We ran r²SCAN + T-matrix and Boltzmann transport on Fe incorporated on the Ga sublattice in corundum-type Ga₂O₃ (q = +2, S = 3/2, n_def = 1×10²⁰ cm⁻³, without phonon–carrier scattering, orientational average) (remark: this method missed its lab check on dopants that give free carriers; the defect's scattering is probably a little low; leaves out scattering by the defect's spin or reorientation) and found that its κ_lat(200 K) is 23.9 W m⁻¹ K⁻¹, its κ_lat(400 K) is 10.9 W m⁻¹ K⁻¹ and its κ_lat(600 K) is 7.22 W m⁻¹ K⁻¹.

We ran HSE06 (partly with r²SCAN force constants) + T-matrix and Boltzmann transport on the P interstitial in monoclinic HfO₂ (space group P2₁/c) (q = +3, defect density 1×10²⁰ cm⁻³, without phonon-carrier scattering, orientational average) (remark: the same calculation in r2SCAN missed its lab check on dopants that give free carriers; the defect's scattering is probably a little low; the host's anharmonic force constants fit less well than usual) and found that its κ_lat(200 K) is 13.6 W m⁻¹ K⁻¹, its κ_lat(400 K) is 7.62 W m⁻¹ K⁻¹ and its κ_lat(600 K) is 5.50 W m⁻¹ K⁻¹.